Within r²SCAN, monoclinic SrTa₂O₆ (space group C2/m, #12) ((100) in-plane biaxial strain of +1%) is found to have an energy difference ΔE with respect to the unstrained lattice of 1.604 meV atom⁻¹ and a half-trace of the in-plane stress tensor (compression negative) of 1.983 GPa. LaZnGeI (space group R-3m) (+3.6% biaxial strain in the (0001) plane, other dimensions held) was studied in PET-OMat-S+D3(BJ) (machine-learned potential), where its energy difference ΔE with respect to the unstrained lattice equals 21.74 meV atom⁻¹ and its half-trace of the in-plane stress tensor (compression negative) equals 3.131 GPa. Within BLYP, antiperovskite Ba₃SnO ((001) in-plane biaxial strain of +3%) is found to have an energy difference ΔE with respect to the unstrained lattice of 11.18 meV atom⁻¹ and a half-trace of the in-plane stress tensor (compression negative) of 1.708 GPa. η-UO₃ (shear strain of +5.4% between the [100] and [010] directions) was studied in GGA-PBEsol, where its energy difference ΔE with respect to the unstrained lattice equals 12.99 meV atom⁻¹.